First-principles data

At the DFT (r2SCAN) level, an Ag atom occupying a Si lattice site in B20 CoSi (dopant: Ag, 6.25%) (remark: doubtful: the moment doesn't fit the electron count, so bands are partly filled on this k-mesh) shows a net spin moment of the cell of 4.555 μB and a largest spin moment on one atom of 0.614 μB.

According to DFT (r2SCAN), a neutral vacancy on the Nb sublattice (site 3 of 3) in Nb3LiO8 (P1) (36 atoms/cell) has a net spin moment of the cell of 3 μB and a largest spin moment on one atom of 0.769 μB.

According to r2SCAN+rVV10, Pt substituting for Y in YVO4 (I41/amd) (1 in 6) has a net spin moment of the cell of 1 μB and a largest spin moment on one atom of 0.481 μB.

According to AM05, a Co atom occupying a Fe lattice site in FeB (Cmcm) (substituted fraction x = 1/12) (remark: doubtful: the result may owe much to the strain of another method's geometry) has a net spin moment of the cell of 16.3 μB and a largest spin moment on one atom of 1.554 μB.

At the DFT (LDA) level, a Mn atom occupying a Si lattice site in Ge7Si (P1) (substituted fraction x = 1/4) shows a net spin moment of the cell of 3.072 μB and a largest spin moment on one atom of 3.811 μB.

According to DFT-PBEsol, a N atom occupying an O lattice site (2-fold site) in Ga2CaAs2O7 (R32) (substituted fraction x = 1/21) has a net spin moment of the cell of 1 μB and a largest spin moment on one atom of 0.625 μB.

According to r2SCAN+rVV10, a neutral vacancy on the Fe sublattice in FeOBr (P2/c) (24 atoms/cell) has a net spin moment of the cell of 2.005 μB and a largest spin moment on one atom of 3.909 μB.

At the PBEsol+D3 level, a neutral vacancy on the N sublattice in Al2InBN4 (P-42m) (32 atoms/cell) shows a net spin moment of the cell of 0.943 μB and a largest spin moment on one atom of 0.189 μB.

According to DFT (r2SCAN), a Mo atom occupying a Ta lattice site in KGeTaS5 (P-1) (substituted fraction x = 1/6) has a net spin moment of the cell of 1 μB and a largest spin moment on one atom of 0.611 μB.

According to vdW-DF-cx, a Rh atom occupying a Mg lattice site in CaIrO3-type MgSiO3 (substituted fraction x = 1/12) has a net spin moment of the cell of 1 μB and a largest spin moment on one atom of 0.738 μB.

At the r2SCAN+D3(BJ)-ATM level, a Ru atom occupying a Ti lattice site in GdFeO3-type TiYO3 (substituted fraction x = 1/8) shows a net spin moment of the cell of 6 μB and a largest spin moment on one atom of 0.692 μB.

At the DFT-PBEsol level, a neutral vacancy on the N sublattice (site 2 of 4) in CaP2N4 (Cc) (28 atoms/cell) shows a net spin moment of the cell of 1 μB and a largest spin moment on one atom of 0.101 μB.

According to DFT-PBEsol, a Cl atom occupying an O lattice site (2-fold site) in VMgO3 (Cmcm) (substituted fraction x = 1/18) has a net spin moment of the cell of 7 μB and a largest spin moment on one atom of 1.577 μB.

At the DFT (r2SCAN) level, a Pt atom occupying a W lattice site in hexagonal WO3 (P6/mmm) (dopant: Pt, 11.1%) shows a net spin moment of the cell of 2 μB and a largest spin moment on one atom of 0.506 μB.

At the DFT (r2SCAN) level, an Au atom occupying a Mg lattice site in α-Mg2C3 (substituted fraction x = 1/12) (remark: doubtful: the moment doesn't fit the electron count, so bands are partly filled on this k-mesh) shows a net spin moment of the cell of 0.861 μB and a largest spin moment on one atom of 0.104 μB.

According to r2SCAN+rVV10, a Co atom occupying a Pd lattice site in GaCuPdO4 (Imma) (substituted fraction x = 1/4) has a net spin moment of the cell of 1 μB and a largest spin moment on one atom of 0.312 μB.

According to PBEsol+SOC, a Fe atom occupying a Si lattice site in SiWO5 (C2/c) (substituted fraction x = 1/4) has a net spin moment of the cell of 3.992 μB, a largest spin moment on one atom of 2.931 μB and a largest orbital moment on one atom, in size of 0.015 μB.

According to hybrid DFT (HSE06), a Sb atom occupying a Ni lattice site (site 1 of 2) in Ni4SrO8 (R-3m) (substituted fraction x = 1/8) has a net spin moment of the cell of 5 μB and a largest spin moment on one atom of 1.729 μB.

According to DFT-PBEsol, As substituting for O (site 2 of 3) in ZnSO4 (Pnma) (3.12% As) has a net spin moment of the cell of 1.001 μB and a largest spin moment on one atom of 0.399 μB.

At the hybrid DFT (HSE06) level, an Au atom occupying a Mg lattice site in antifluorite Mg2Ge (Fm-3m) (substituted fraction x = 1/16) (remark: doubtful) shows a net spin moment of the cell of 0.250 μB and a largest spin moment on one atom of 0.023 μB.

According to DFT (r2SCAN), Ag substituting for Cu in GeCu2O4 (C2/c) (1 in 8) (remark: doubtful) has a net spin moment of the cell of 2 μB.

According to rev-vdW-DF2, a P atom occupying a S lattice site (next to 1 Zn) in In2Zn2S5 (R3m) (substituted fraction x = 1/20) (remark: doubtful: the moment doesn't fit the electron count, so bands are partly filled on this k-mesh) has a net spin moment of the cell of 0.569 μB and a largest spin moment on one atom of 0.113 μB.

At the AM05 level, a N atom occupying a C lattice site in CuCsC2 (P42/mmc) (substituted fraction x = 1/16) (remark: doubtful) shows a net spin moment of the cell of 0.217 μB and a largest spin moment on one atom of 0.051 μB.

According to rev-vdW-DF2, a Fe atom occupying a Co lattice site (next to 9 Co and 3 Ni) in NiPdCo3 (R3m) (dopant: Fe, 16.7%) (remark: doubtful: differences from other cells or methods may come from unequal k-meshes, smearings or other settings) has a net spin moment of the cell of 12.7 μB.

At the DFT-PBEsol level, a Sn atom occupying a Ga lattice site (site 2 of 6) in Ga3P2As (P3m1) (substituted fraction x = 1/24) (remark: doubtful: the moment doesn't fit the electron count, so bands are partly filled on this k-mesh) shows a net spin moment of the cell of 0.550 μB and a largest spin moment on one atom of 0.042 μB.

According to DFT-PBEsol, a Ge atom occupying a P lattice site in HgNaPO4 (Cmcm) (substituted fraction x = 1/4) has a net spin moment of the cell of 0.976 μB and a largest spin moment on one atom of 0.173 μB.

At the DFT (r2SCAN) level, a neutral P vacancy in Ga4PAs3 (Amm2) (32-atom cell) (remark: doubtful: the moment doesn't fit the electron count, so bands are partly filled on this k-mesh) shows a net spin moment of the cell of 0.887 μB and a largest spin moment on one atom of 0.121 μB.

At the hybrid DFT (HSE06) level, Br substituting for S in CsLiFeS2 (Cmme) (1 in 12) shows a net spin moment of the cell of 23 μB and a largest spin moment on one atom of 3.517 μB.

According to DFT-PBEsol, a Cu atom occupying a Zn lattice site (site 3 of 3) in Mo2Zn3O9 (P21/m) (substituted fraction x = 1/6) has a net spin moment of the cell of 1 μB and a largest spin moment on one atom of 0.609 μB.

According to DFT-PBEsol, a Hf atom occupying a Ta lattice site (site 2 of 2) in Ta2LuLaO8 (P2) (substituted fraction x = 1/4) has a net spin moment of the cell of 0.945 μB and a largest spin moment on one atom of 0.191 μB.

According to PBEsol+SOC, a neutral vacancy on the Si sublattice in SrLi2SiO4 (I-42m) (32 atoms/cell) has a net spin moment of the cell of 4 μB, a largest spin moment on one atom of 0.683 μB and a largest orbital moment on one atom, in size of 0.011 μB.

According to DFT (LDA), a neutral Mg vacancy (next to 3 S and 1 Se) in Mg2Cd2S3Se (Cm) (32-atom cell) (remark: doubtful: the moment doesn't fit the electron count, so bands are partly filled on this k-mesh) has a net spin moment of the cell of 1.776 μB and a largest spin moment on one atom of 0.408 μB.